Simulation summary

Within EAM (force field), the (100) surface of TiFe2Al5 (I4/mmm) (5.9 Å film) is found to have a surface energy of 1.18 J/m2.